| Formula | Space group | System | Functional | Remark | Result |
|---|---|---|---|---|---|
| Li4Pt3Si | R32 | holes | HSE06 + spin-orbit coupling | - | maximum PF/τ at 300 K 0.17 ×10¹⁰ W/(m K² s); maximum PF/τ at 600 K 0.64 ×10¹⁰ W/(m K² s); maximum PF/τ at 900 K 0.64 ×10¹⁰ W/(m K² s) |
| LaCuSnSe3 | P2_1/m, No. 11 | electrons | r²SCAN + spin-orbit coupling | The undoped crystal's own electrons and holes change the coefficient by 10 μV/K or more up to 10¹⁸ per cm³ at 900 K, and the second set's often at heavier doping and lower temperature too. Those values hang on the gap, and on giving electrons and holes the same relaxation time. r2SCAN usually makes a gap too narrow | thermopower at 900 K for a doping level of 1e+18 cm⁻³ -626 μV/K; thermopower at 900 K for a doping level of 1e+19 cm⁻³ -443 μV/K; thermopower at 900 K for a doping level of 1e+20 cm⁻³ -250 μV/K; thermopower at 900 K for a doping level of 1e+21 cm⁻³ -89 μV/K |
| alpha-dicobalt silicate | - | calculated at 600 K | r²SCAN+U | - | median mean free path of heat carriers 11 nm; median heat-carrier speed 3.5 km/s; thermal-conductivity-weighted median phonon lifetime 3.2 ps |
| BaGdCl5 | C2/c | at 300 K | r²SCAN+rVV10 | - | frequency below which phonons contribute 50% of κ_L 42 cm-1; frequency below which phonons contribute 90% of κ_L 153 cm-1 |
| Al4SbAs3 | P-43m | - | r²SCAN | - | thermal expansion contribution to the band gap temperature coefficient at 300 K 0.01 meV/K; band gap shift due to zero-point lattice expansion 3 meV; ΔE_g(300 K) from thermal expansion (incl. zero-point) 4 meV |
| AgCrF6 | P-1, No. 2 | - | r²SCAN+U | - | mass-specific isochoric heat capacity at 298 K 0.599 J/g·K |
| Ba2ZnS3 | Pnma, No. 62 | - | r²SCAN+rVV10 | - | RMS atomic displacement (S, a axis, 298 K) 0.095 Å; root-mean-square displacement of sulfur atoms along b at 298 K 0.102 Å; √⟨u_c²⟩ of S at 298 K 0.097 Å |
| Ba2CaC6O6N6 | R-3, No. 148 | holes | r²SCAN + spin-orbit coupling | The holes are so heavy that they may hop rather than move in bands, which the calculation assumes | thermopower at 300 K for a doping level of 1e+18 cm⁻³ 771 μV/K; thermopower at 300 K for a doping level of 1e+19 cm⁻³ 573 μV/K; thermopower at 300 K for a doping level of 1e+20 cm⁻³ 374 μV/K; thermopower at 300 K for a doping level of 1e+21 cm⁻³ 173 μV/K |
| yttrium oxide fluoride | P2_1/c, No. 14 | calculated at 600 K | r²SCAN | - | phononic part of the thermal conductivity for heat flow along the crystallographic a axis 2.7 W m⁻¹ K⁻¹; lattice thermal conductivity along the b axis 3.5 W m⁻¹ K⁻¹; lattice thermal conductivity along the c axis 4.6 W m⁻¹ K⁻¹ |
| Rb3BAs2 | C2/c, No. 15 | - | r²SCAN + spin-orbit coupling | - | undoped Seebeck coefficient α at 900 K (scattering rate ∝ DOS) -990 μV/K |
| Ge2Te3 | P-31m, No. 162 | - | r²SCAN+rVV10 | without LO-TO splitting | highest Γ-point phonon frequency 271 cm-1 |
| Li5NbO5 | C2/c, No. 15 | holes | HSE06 + spin-orbit coupling | - | maximum PF/τ at 300 K 23 ×10¹⁰ W/(m K² s); maximum PF/τ at 600 K 34 ×10¹⁰ W/(m K² s); maximum PF/τ at 900 K 37 ×10¹⁰ W/(m K² s) |